DFT results

diamond cubic Si [Fd-3m], Au on Si's site next to interstitial Na, charge +1, spin 1/2, about Cs symmetry, nucleus: Si with 4 Si at 2.33 to 2.36 Å, 2.33 Å from the atom with the most spin, mean of 2 alike by r2SCAN on HSE06 geometries (remark: the ground state is unsure) -> integrated spin magnetization in the atom's Voronoi volume 0.031 electrons
a free-standing (110) film of 8 cation layers cut from cubic (fluorite, Fm-3m) CeO2, with 2 NH3 taken up on each face per 42 Å² cell by PBEsol on r2SCAN+rVV10 geometries (remark: not checked against measurements) -> surface energy (mean of both faces, relative to the crystal and free NH3 at 0 K) 0.6 J/m2, film energy relative to the bulk cubic (fluorite, Fm-3m) phase and free NH<sub>3</sub> molecules at 0 K 207.0 meV per cation, adsorption energy per NH<sub>3</sub> relative to the bare film (negative if favorable) -0.672 eV
Nb<sub>7</sub>B<sub>4</sub>C<sub>4</sub> [Immm], r2SCAN-optimized geometry with lattice parameters a < b < c by PBEsol + Boltzmann transport with a constant relaxation time (remark: the same calculation in r2SCAN missed its lab check on Hall coefficients for a constant mean free path; so anisotropic that a polycrystal's value can lie far from the mean) -> ordinary low-field Hall coefficient R<sub>H</sub> for B ∥ a at 295 K (negative for electrons) -6.17 ×10⁻¹⁰ m³/C, ordinary R<sub>H</sub> at 295 K (H ∥ b, low-field limit, negative if electron-like) -6.33 ×10⁻¹⁰ m³/C, normal Hall coefficient at 295 K in a weak magnetic field parallel to c (negative for n-type conduction) -4.27 ×10⁻¹⁰ m³/C, ordinary Hall effect (OHE) coefficient averaged over orientations at 295 K (weak field, negative for electrons) -5.59 ×10⁻¹⁰ m³/C
amorphous indium-gallium oxide (1:2 In:Ga), O atom (neighbours Ga at 1.84 Å (which has 4 O), Ga at 1.91 Å (4 O), Ga at 1.94 Å (3 O); 2.43 Å from the defect) at an O vacancy (charge 0; the missing O was bonded to 2 In and 1 Ga; nearest metals Ga at 1.4 Å, In at 2.1 Å, In at 2.5 Å, Ga at 2.9 Å and Ga at 3.3 Å), broadening of 1 eV, energy axis shifted so the ZnO peak matches experiment by r2SCAN with a full core hole (remark: not checked against measurements; a learned potential made the glass) -> O K-edge σ<sub>abs</sub> at peak 1 of 2 1.22 Mb, oxygen K-edge photoabsorption cross section at peak 2 of 2 1.09 Mb
C [Fd-3m], B substituting for C at an intrinsic stacking fault (ISF) on (111), q = 0, with its own carrier (heavy-doping limit), referenced to the same site in the bulk by PBEsol on rescaled r2SCAN geometries (VASP) (remark: not checked against measurements) -> site energy at 0.3 Å from the fault center (hexagonal stacking) -0.197 eV, site energy at 1.8 Å from the fault center (hexagonal stacking) -0.140 eV
one-electron aqueous reduction converting [WOCl<sub>2</sub>(OH)<sub>2</sub>(H<sub>2</sub>O)]⁻ into [WCl<sub>2</sub>(OH)<sub>4</sub>]²⁻ by ωB97M-V/SMD//B3LYP-D4 with 12 explicit outer waters (remark: the method's mean absolute error on like measurements is 0.19 V) -> E⁰ vs. standard hydrogen electrode -0.77 V
wurtzite GaN [P63mc], Mn on Ga's site next to a vacancy of N, charge -1, spin 2, about C1 symmetry, nucleus: N with 4 Ga at 1.92 to 1.96 Å, 3.64 Å from the atom with the most spin by DD-PBE0 on HSE06 geometries (remark: may be spin-contaminated) -> isotropic part of the nitrogen-14 hyperfine tensor -3.93 MHz, ¹⁴N anisotropic hyperfine constant b (A∥ = a + 2b) -0.19 MHz, e²Qq/h (¹⁴N) -0.21 MHz, integrated spin magnetization in the atom's Voronoi volume -0.023 electrons
VSi<sub>2</sub> [P6<sub>2</sub>22], unsupported nanowire of diameter 0.82 nm with its axis along [0001], made, 27 atoms/cell, cell formula V<sub>9</sub>Si<sub>18</sub> by DFT-r2SCAN (remark: not checked against measurements; magnetic here, unlike the bulk, perhaps spuriously) -> E − E<sub>bulk</sub> per atom at 0 K 0.844 eV/atom, surface excess energy based on nominal area at 0 K 2.23 J/m2